DFT results

interstitial O in amorphous In-Ga-Zn oxide (In:Ga:Zn = 3:1:1), mean over 3 sites with 2 In + 1 Ga + 1 Zn around the defect's anion, Fermi level at the conduction band minimum, against ½O2 by HSE06 (remark: a learned potential made the glass; not checked against measurements, and a related check on crystals missed) -> energy of formation for charge state -2 -0.32 eV